DFT results

Crystal, System, Theory, Remark, Result
a-InGaZnO4 obtained at a quenching rate of 270 K ps⁻¹, "O atom (neighbours Ga at 1.90 Å (which has 3 O), Zn at 1.97 Å (5 O), Ga at 2.02 Å (4 O), In at 2.19 Å (6 O); 3.03 Å from the defect) at an O vacancy (charge +1; the missing O was bonded to 2 In and 1 Ga; nearest metals Ga at 1.8 Å, In at 2.0 Å, In at 2.5 Å, Ga at 3.5 Å and In at 3.5 Å)", DFT-r2SCAN, not checked against measurements; a learned potential made the glass; this form is never the stable one in HSE06, A_iso(¹⁷O) -48.4 MHz; ¹⁷O HFC tensor principal value of least magnitude -39.6 MHz; ¹⁷O hyperfine tensor eigenvalue of second-largest magnitude -39.7 MHz; largest-magnitude ¹⁷O A-tensor principal component -65.9 MHz
"methylated amorphous SiO2 (a model of SiOCH), with 2.8 Si-CH3 and 1.4 OH per nm², carrying the product of O-H* + Ru(dmbd)(CO)3 → O-Ru(CO)3(dmbd·H)*", "H2 adsorbed, slab cell with a surface area of 1.45 nm²", r2SCAN+rVV10, one patch of a glass that a learned potential made; the slab may have a lower form, "difference in cell dipole moment, after minus before adsorption (positive if its positive end points outward) 0.01 e Å; ΔE_ZPE of adsorption 0.05 eV; harmonic-limit adsorption entropy at 250 °C, 1 bar -68 J/(mol K)"
"initially bare Ru(10-10), after adsorbing 26.2 O per nm²", "removal of one surface atom as RuO4(g), 0.92 nm² cell", r2SCAN+rVV10, "not checked against measurements; a rebuilt layer, which a real surface needn't reach; an upper bound; its electronic state is in doubt; r2SCAN+rVV10's magnetism here may be an artefact", "E_rem, lowest value among the sites found, any ligands sourced from the surface 6.61 eV"
SiH4 adsorbed on bare monoclinic HfO2(001), "coverage 0.95 per nm², intact", RPBE-D3//r2SCAN+rVV10, "not checked against measurements; the surface is metastable, as it has a lower form; at best metastable, as a reacted form is lower in r2SCAN+rVV10; a bond of the surface opens", adsorption energy (negative if bound) -0.99 eV
cyclo[C(CH2CH3)CH2CH2CH2CHCH] adsorbed on Mo(110), -, rev-vdW-DF2, -, Bader charge on the adsorbate (net) -0.92 e; ΔΦ upon adsorption (1 adsorbate per 1.12 nm²) -1.03 eV; maximum harmonic vibrational wavenumber of the adsorbate 3011 cm^-1
the gas-phase oxidative addition CuCl + H2 → CuH2Cl, -, transition-state theory with Eckart tunneling on PBE0-D3(BJ)//ωB97X-D3(BJ), "the same calculation in ωB97M-V missed its lab check on rates; needs a change of spin, so may be far slower; may be far slower at low pressure; a path in another spin may be far faster", base-10 logarithm of the bimolecular rate constant in cm³ molecule⁻¹ s⁻¹ for the triplet path at 100 °C in the high-pressure limit -51.4; base-10 logarithm of the bimolecular rate constant in cm³ molecule⁻¹ s⁻¹ for the triplet path at 200 °C in the high-pressure limit -42.7; base-10 logarithm of the bimolecular rate constant in cm³ molecule⁻¹ s⁻¹ for the triplet path at 300 °C in the high-pressure limit -37.0; base-10 logarithm of the bimolecular rate constant in cm³ molecule⁻¹ s⁻¹ for the triplet path at 400 °C in the high-pressure limit -32.9